Li2Mg2CS (P4mm)
functional: r2SCAN meta-GGA
calculated energy band gap: 1.5 eV